First-principles data

[a collision-limit estimate on ωB97M(2)//PBE0-D3(BJ)] gas-phase reaction YCl2(OMe) → YCl2 + OMe (remark: not checked against measurements): log10 of the upper limit to the high-pressure-limit rate constant (s⁻¹) at 200 °C = -36.3, log10 of the upper limit to the high-pressure-limit rate constant (s⁻¹) at 300 °C = -26.9, log10 of the upper limit to the high-pressure-limit rate constant (s⁻¹) at 400 °C = -20.3
[a collision-limit estimate on PBE0-D3(BJ)] gas-phase reaction SiH3(hmds) → SiH3 + hmds, hmds: bis(trimethylsilyl)amido (remark: not checked against measurements): log10 of the upper limit to the high-pressure-limit rate constant (s⁻¹) at 200 °C = -27.8, log10 of the upper limit to the high-pressure-limit rate constant (s⁻¹) at 300 °C = -19.5, log10 of the upper limit to the high-pressure-limit rate constant (s⁻¹) at 400 °C = -13.7
[a collision-limit estimate on ωB97M-V//PBE0-D3(BJ)] gas-phase reaction [V(OH)4]2 → 2 V(OH)4 (remark: not checked against measurements; a ground state's spin is unsure; at the collision or kT/h limit): log10 of the upper limit to the high-pressure-limit rate constant (s⁻¹) at 400 °C = 13.1
[a collision-limit estimate on ωB97M-V//PBE0-D3(BJ)] gas-phase reaction ZrPh(NMe2)3 → Zr(NMe2)3 + Ph (remark: not checked against measurements): log10 of the upper limit to the high-pressure-limit rate constant (s⁻¹) at 200 °C = -21.0, log10 of the upper limit to the high-pressure-limit rate constant (s⁻¹) at 300 °C = -14.0, log10 of the upper limit to the high-pressure-limit rate constant (s⁻¹) at 400 °C = -9.1
[a collision-limit estimate on CCSD(T)//PBE0-D3(BJ)] gas-phase reaction SiCl3I → SiCl3 + I (remark: not checked against measurements): log10 of the upper limit to the high-pressure-limit rate constant (s⁻¹) at 200 °C = -16.2, log10 of the upper limit to the high-pressure-limit rate constant (s⁻¹) at 300 °C = -10.4, log10 of the upper limit to the high-pressure-limit rate constant (s⁻¹) at 400 °C = -6.4
[a collision-limit estimate on ωB97M-V//PBE0-D3(BJ)] gas-phase reaction TiPh(NMe2)3 → Ti(NMe2)3 + Ph (remark: not checked against measurements; unsure, as CCSD(T) disagrees): log10 of the upper limit to the high-pressure-limit rate constant (s⁻¹) at 200 °C = -15.0, log10 of the upper limit to the high-pressure-limit rate constant (s⁻¹) at 300 °C = -9.0, log10 of the upper limit to the high-pressure-limit rate constant (s⁻¹) at 400 °C = -4.8
[a collision-limit estimate on r2SCAN-D4//PBE0-D3(BJ)] gas-phase reaction MgCl(NEtMe) → MgCl + NEtMe (remark: not checked against measurements): log10 of the upper limit to the high-pressure-limit rate constant (s⁻¹) at 200 °C = -10.4, log10 of the upper limit to the high-pressure-limit rate constant (s⁻¹) at 300 °C = -5.4, log10 of the upper limit to the high-pressure-limit rate constant (s⁻¹) at 400 °C = -1.9
[a collision-limit estimate on ωB97M-V//PBE0-D3(BJ)] gas-phase reaction InBr3(NMe3) → InBr3 + NMe3 (remark: not checked against measurements): log10 of the upper limit to the high-pressure-limit rate constant (s⁻¹) at 200 °C = 3.0, log10 of the upper limit to the high-pressure-limit rate constant (s⁻¹) at 300 °C = 5.8, log10 of the upper limit to the high-pressure-limit rate constant (s⁻¹) at 400 °C = 7.7